Calculated properties

* AgCo3Nb2 [Ama2], (0 1 0) surface plane, 12.4 Å film: vdW-DF-cx density of electronic states g(E) within roughly 0.2 eV on either side of the Fermi level 1.280 states/eV per atom
* KO3Ta [Cmmm]: r²SCAN lattice parameter a 5.833 angstrom, lattice parameter b 11.63 angstrom, lattice parameter c 3.943 angstrom
* Na2P2Th [P-3m1], (10-11) surface plane, 10.1 Å film: r²SCAN E_vac − E_CBM 1.98 eV
* Br2CsTl [R-3m], point defect Cl_Br, 1 in 14: r²SCAN lattice parameter a 4.934 angstrom, lattice parameter c 24.09 angstrom, average distance from the dopant site to its 6 nearest neighbors 3.407 angstrom, atomic volume change ΔΩ/Ω_0 -0.850 %
* H2CuSeO5 [P-1], P substituting for O (site 5 of 5), 1 in 20: DD-r2SCANH (remark: doubtful) theoretical widest DOS gap near the Fermi level E_F 2.371 eV
* NiPt8 [I4/mmm], (1 0 0) surface plane, 4.1 Å film: r²SCAN (remark: doubtful) workfunction 4.98 eV
* Cd2MgSc3Ta3 [Fmm2]: GGA-PBEsol average volume per atom 19.7 A^3/atom
* Ga3N2P [Imm2], point defect Si_P, 1 in 5: GGA-PBEsol density of electronic states g(E) within roughly 0.4 eV on either side of the Fermi level 0.114 states/eV per atom
* Cd4Zn4S7Se [P3m1], Ga substituting for Zn (site 3 of 4), 1 in 12: WC (remark: doubtful: it includes the strain energy of another functional's geometry) substitution energy 1.22 eV
* NiP3Si2 [Imm2], (1 0 0) surface plane, 7.0 Å film: r²SCAN E_vac − E_CBM 5.38 eV
* Cs2PdAuO4 [Amm2]: GGA-PBEsol density of electronic states g(E) within roughly 0.2 eV on either side of the Fermi level 0.725 states/eV per atom, Hill-averaged shear modulus G_H 10.88 GPa, Young's modulus (Voigt–Reuss–Hill average) 29.04 GPa, Poisson's ratio ν_H in the Hill approximation 0.334, aggregate compressional wave velocity V_P 2.815 km s⁻¹, transverse elastic wave velocity in the polycrystal 1.404 km s⁻¹
* SrS3 [Aea2], (010) surface, 12.1 Å film: v2-sregTM E_vac − E_CBM 3.58 eV